{"formula": "Al5Ga3N8 (aluminum gallium nitride)", "sg": "No. 8", "xc": "PET-MAD-S 1.6+D3(BJ) (machine-learned potential)", "heat of formation [eV atom⁻¹]": -1.33}
{"formula": "Bi5SbSe3Te3", "sg": "No. 156", "xc": "rVV10", "heat of formation [eV atom⁻¹]": -0.26}
{"formula": "Sn2GeSi", "sg": "No. 156", "xc": "r2SCAN+D3(BJ)", "heat of formation [eV atom⁻¹]": 0.14}
{"formula": "zinc-blende SiGe", "xc": "DFT-LDA", "heat of formation [eV atom⁻¹]": 0.02}